rutile (TiO2), Ir incorporated on the Ti sublattice (Ir_Ti), charge +3, spin 1, about D2h symmetry, nucleus: O with 1 Ir at 1.88 Å and 2 Ti at 2.09 Å, 1.88 Å from the atom with the most spin, mean of 4 alike / DD-PBE0 on HSE06 geometries (remark: the ground state is unsure) / isotropic ¹⁷O hyperfine coupling a: -6.85 MHz / axial ¹⁷O hyperfine coupling b (A∥ = a + 2b): 10.3 MHz / quadrupole coupling eQVzz/h of ¹⁷O: -3.30 MHz / net spin on the atom (in its Voronoi cell): 0.243 electrons
dissociation of adsorbed RuOF4 into adsorbed RuOF3 and F on Zn-precovered Ru(0001) (15.7 Zn atoms per nm²), slab area 1.02 × 10⁻¹⁴ cm² per cell / r2SCAN+rVV10//rev-vdW-DF2 (remark: the same calculation in rev-vdW-DF2 missed its lab check on clean surfaces' barriers; an adsorbed state may be short-lived; the barrier may be far too high, as the path may not begin at the reactant's lowest pose) / activation barrier from the adsorbed reactant: 0.23 eV
a-InZnO (In:Zn = 1:3), without defects / r²SCAN (remark: such values missed their lab check, which had only other elements; a learned potential made the glass) / mean size of the quadrupole coupling C_Q of ¹¹⁵In (mean over 7 quenched samples): 189 MHz / mean size of the quadrupole coupling C_Q of ¹¹⁵In (lowest of 7 quenched samples): 179 MHz / mean size of the quadrupole coupling C_Q of ¹¹⁵In (highest of 7 quenched samples): 200 MHz / scatter (1σ) of the mean size of the quadrupole coupling C_Q of ¹¹⁵In (over 7 quenched samples): 8 MHz
indium interstitial in amorphous Ta3N5, charge state +3, E_F at midgap, averaged over the lowest-energy site of each cell / DD-PBE0 on r2SCAN geometries (remark: not checked against measurements; a learned potential made the glass) / solution energy (against a free In atom): -3.48 eV